Formula; Symmetry; Case; Method; Remark; Surface energy [J/m2]; measured
Mg2ZnO3(001); C2/m; 5.7 Å thick film; rigid-ion Morse (force field); -; 1.56; -
Mo(001); Im-3m; 11.1 Å thick film; r²SCAN; doubtful: it includes the strain energy of another functional's geometry; 3.51; Mo (Im-3m): mean surface energy 1.96 J/m² (solid at melting point)
Cd3ZnSe4(010); Cm; 4.2 Å thick film; PBEsol+D3(BJ); doubtful: it includes the strain energy of another functional's geometry; 0.55; -
4H-Ag(0001); -; 4.7 Å thick film; PBE+D4; doubtful: it includes the strain energy of another functional's geometry; 1.23; Ag (Fm-3m): mean surface energy 1.12 J/m² (polycrystal)
hcp Cd(10-10); -; 5.1 Å thick film; RPBE+D3; doubtful: it includes the strain energy of another functional's geometry; 0.52; Cd (phase not stated): mean surface energy 0.67 J/m² (573 K)
Pb2SnSeTe2(10-10); P-3m1; 11.8 Å thick film; r2SCAN+rVV10; -; 0.50; -
Cd3Se2Te; P3m1; (11-20) surface, 4.5 Å film; LDA; doubtful: it includes the strain energy of another functional's geometry; 0.31; -
MoSiC2(11-20); P3m1; 4.6 Å thick film; r²SCAN; -; 2.02; -